Simulation summary

low-cristobalite SiO2(101) (single-silanol coverage: 4.9 nm⁻²), band of the bend of OH bonded to Hf and Si (one mode per cell) at the reacting site before the step O-HfCl3* + N2H4 → O-HfCl2(NHNH2)* + HCl (earlier: HfCl4 binds at O-H and loses Cl as HCl), 1.6 nm² cell | PBEsol (remark: such values missed their lab check in r2SCAN+rVV10) | harmonic vibrational frequency 1152 cm^-1